Simulation summary

We ran r2SCAN with HSE06 band edges on a F_O center in klebelsbergite (Sb4O4(SO4)(OH)2) (site 4a: 0.12 0.49 0.59) (remark: further charges may be stable) and found that its (1+/1-) charge transition level above the VBM is 3.04 eV and its (1+/1-) charge transition level below the CBM is 1.61 eV.